DFT results

According to SCAN, MgTaIr2 (space group P4/mmm) has an electronic density of states near the Fermi level (within about 0.4 eV) of 0.496 states/eV per atom.

According to HISS, a (101)-oriented surface of ordered Ba0.5Ca0.5 (space group P4/nmm, no. 129) (d_slab = 8.3 Å) (remark: doubtful: it includes the strain energy of another functional's geometry) has a surface energy per unit area of 0.42 J/m^2.

According to HSE06 hybrid DFT, HfNi3Ge2 (space group P63/mmc, no. 194) (remark: doubtful: it includes the strain energy of another functional's geometry) has a formation energy from the elements of -0.52 eV/atom.

At the DFT (PBEsol) level, a neutral Cu-on-Pt antisite in BaPt3Cu2 (space group P6/mmm) (36-atom cell, from the pure elements) shows a defect formation enthalpy ΔH_f of 0.62 eV.

At the optB88-vdW level, a (110)-oriented surface of Pt5Pd3 (space group P4/mmm, no. 123) (d_slab = 9.8 Å) shows a calculated energy gap of 0.00 eV.

At the r2SCAN+D3(BJ) level, Sn substituting for Ga (site 1 of 3) in InGa3Te4 (space group P63mc) (1 in 18) shows a substitution energy E_sub of 1.16 eV.

According to M06-SX, ordered Mg0.4Zn0.6S0.4Te0.6 (space group Cm, no. 8) has a calculated widest DOS gap near the Fermi level E_F of 1.657 eV and a calculated HOMO-LUMO energy gap ΔE_HL of 1.657 eV.

According to HSE06 hybrid DFT, a neutral arsenic vacancy (site 7 of 8) in ordered Ga0.75Al0.25As (space group R3m, no. 160) (48-atom cell, μ_i = μ_i(pure element)) (remark: doubtful: it includes the strain energy of another functional's geometry) has a defect formation enthalpy ΔH_f of 3.82 eV.